Computed values

a single Mn adatom on Cu(110) under 3% of biaxial tension | transition-state theory on r2SCAN+rVV10 (remark: not checked against measurements; the adatom is metastable, as it's lower once it enters or rearranges the surface; the prefactor is assumed, and may be tenfold off) | rate per path of the adatom exchange mechanism with a surface-layer atom at 25 °C: 6.4e+07 s⁻¹ | rate per path of the adatom exchange mechanism with a surface-layer atom at 100 °C: 5e+08 s⁻¹ | rate per path of the adatom exchange mechanism with a surface-layer atom at 250 °C: 5.2e+09 s⁻¹ | rate per path of the adatom exchange mechanism with a surface-layer atom at 400 °C: 1.9e+10 s⁻¹
Co monomer on Al(111) with a quarter of the first-layer atoms replaced by Zn | transition-state theory on PBEsol with r2SCAN+rVV10's prefactor (remark: not checked against measurements; a lower site may have been missed; the adatom is metastable, as it's lower once it enters or rearranges the surface; functionals disagree on its spin; the added element's arrangement is assumed; the prefactor is assumed, and may be tenfold off) | rate per path of the adatom exchange mechanism with a surface-layer atom at 25 °C: 4.1e+07 s⁻¹ | rate per path of the adatom exchange mechanism with a surface-layer atom at 100 °C: 4.2e+08 s⁻¹ | rate per path of the adatom exchange mechanism with a surface-layer atom at 250 °C: 6e+09 s⁻¹ | rate per path of the adatom exchange mechanism with a surface-layer atom at 400 °C: 2.6e+10 s⁻¹
W monomer on Mo(110) with a quarter of the first-layer atoms replaced by Ga | transition-state theory on RPBE with r2SCAN+rVV10's prefactor (remark: not checked against measurements; the added element's arrangement is assumed; the prefactor is assumed, and may be tenfold off) | rate per path of the adatom exchange mechanism with a surface-layer atom at 25 °C: 4.8e-06 s⁻¹ | rate per path of the adatom exchange mechanism with a surface-layer atom at 100 °C: 0.016 s⁻¹ | rate per path of the adatom exchange mechanism with a surface-layer atom at 250 °C: 160 s⁻¹ | rate per path of the adatom exchange mechanism with a surface-layer atom at 400 °C: 27000 s⁻¹